{"compound": "Si2_ad → 2 Si_ad on Rh(211)", "method": "harmonic transition-state theory on RPBE//rev-vdW-DF2", "remark": "the barrier may be too low, as DFT didn't follow the whole path", "base-10 logarithm of the per-site reverse rate constant in s⁻¹ at 300 °C and unit coverages": 5.8}
{"compound": "Ni3Al", "space_group": "Pm-3m", "system": "chlorine trapped by the aluminum vacancy, chlorine with 12 Ni in its first coordination shell", "method": "DFT (r2SCAN)", "remark": "run without spin, though r2SCAN would give the crystal moments", "Cl LVM energy (lowest of 3 modes, fixed host) [meV]": 19, "energy quantum of the second-highest of the three localised chlorine vibrations with the host held fixed [meV]": 19, "highest Cl vibrational frequency ħω in the rigid-lattice approximation [meV]": 21}
{"compound": "gaseous W(CO)(NO)", "system": "name: carbonyl(nitrosyl)tungsten", "method": "binary-encounter-Bethe (BEB) theory on Hartree-Fock orbitals with an ωB97M-V threshold", "remark": "not checked against measurements; Hartree-Fock's electronic state may differ from DFT's", "maximum total ionisation cross section by electron impact [Å²]": 10.9, "peak position of the electron-impact ionization cross section [eV]": 82}
{"compound": "amorphous indium gallium zinc oxide with an atomic ratio of In:Ga:Zn = 2:2:1", "system": "Zn atom (bonded to 5 O; 3.03 Å from the defect) at interstitial H (charge +1; as a hydroxyl; nearest metals Ga at 2.3 Å, Ga at 2.5 Å, Ga at 2.5 Å, In at 2.6 Å and Zn at 3.0 Å)", "method": "HSE06 on r²SCAN geometries", "remark": "such values missed their lab check; a learned potential made the glass", "C_Q(⁶⁷Zn) [MHz]": 13.0}